substitutional antimony on an molybdenum site in a-MoN, mean value over the sites sampled
functional: RPBE on r2SCAN geometries
remark: not checked against measurements; a learned potential made the glass; other atoms move most in some hops; some hops don't start from their lowest state; sites were chosen for an easy hop of the host's atom
migration energy for exchange with a neighbouring Mo vacancy: 0.57 eV